{"compound": "unsupported 4-cation-layer (111) slab cleaved from ferroelectric o-Hf0.5Zr0.5O2 (Pca21)", "system": "polar axis c, Hf and Zr in alternate planes, with 1 × (F⁻ added on the positive face and O replaced by F on the negative face) per 45 Å² cell", "method": "r2SCAN+rVV10", "remark": "not checked against measurements", "mean bond length of F bound to 1 cation (at the polarization's positive face) [Å]": 1.97, "mean Bader charge of F bound to 1 cation (at the polarization's positive face) [e]": -0.74, "average bond length of 2-fold coordinated O at the positive polar surface [Å]": 1.99, "average Bader charge of O_2c on the P+ surface [e]": -1.24, "average bond length of 3-fold coordinated O at the positive polar surface [Å]": 2.17, "average Bader charge of O_3c on the P+ surface [e]": -1.33}
{"compound": "unsupported 8-cation-layer (011) slab cleaved from ferroelectric o-ZrO2 (Pca21)", "system": "polar axis c, with 1 × (F⁻ added on the positive face and H⁺ added on the negative face) per 38 Å² cell", "method": "r2SCAN+rVV10", "remark": "not checked against measurements", "mean bond length of F bound to 1 cation (at the polarization's positive face) [Å]": 1.91, "mean Bader charge of F bound to 1 cation (at the polarization's positive face) [e]": -0.70, "average bond length of 2-fold coordinated O at the positive polar surface [Å]": 1.99, "average Bader charge of O_2c on the P+ surface [e]": -1.25, "average bond length of 3-fold coordinated O at the positive polar surface [Å]": 2.11, "average Bader charge of O_3c on the P+ surface [e]": -1.30}
{"compound": "a free-standing (101) film of 8 cation layers cut from polar orthorhombic (Pca21) HfO2", "system": "polar axis c, with 1 × (O replaced by 2 F) on each face per 36 Å² cell", "method": "r2SCAN+rVV10", "remark": "not checked against measurements; it may have no barrier to the lower form; only metastable", "mean bond length of F bound to 1 cation (at the polarization's negative face) [Å]": 1.90, "mean Bader charge of F bound to 1 cation (at the polarization's negative face) [e]": -0.69, "average metal–oxygen bond distance for O bonded to 3 cations at the negatively poled surface [Å]": 2.09, "average partial charge (Bader) of O with cation coordination number 3 at the negative polar surface [e]": -1.30}